| formula | symmetry | system | method | remark | result |
|---|---|---|---|---|---|
| ZrTa3Al2C2 | P3m1 | - | r2SCAN | - | D(E) averaged from about 0.4 eV below to about 0.4 eV above EF 0.307 states/eV per atom |
| Sr2ZnPBi(010) slab | P2_1/m | t_film = 6.7 Å | PBEsol+D3(BJ) | - | computed lowest direct bandgap 0.685 eV |
| Y2SSeH2 | P-3m1 | - | PET-OMAD-S (machine-learned potential) | - | lowest optical phonon frequency at Γ (imaginary shown as negative) 129.9 cm^-1 |
| WIrO6 | Fm-3m | Mo_W center, sublattice concentration 1/4 | HSE06 | doubtful: the cells may be in different spin or electronic states, so their differences needn't come from the stated change | ΔE_sub -0.05 eV |
| SrLa5Ag6 | Cmmm | - | PBEsol | without LO-TO splitting | ω_max(Γ) 120 cm^-1 |
| Cs2Rb2K4Pd3PtTe8 | P1 | - | rev-vdW-DF2 | doubtful: it includes the strain energy of another functional's geometry | heat of formation -0.77 eV/atom |
| Zr5TaSi4 | P4/m | neutral Si interstitial, 30-atom cell | r2SCAN | - | D(E) averaged from about 0.4 eV below to about 0.4 eV above EF 0.474 states/eV per atom |
| InSb3Se6 | P2_1/m | - | PBEsol | without LO-TO splitting | ω_max(Γ) 207 cm^-1 |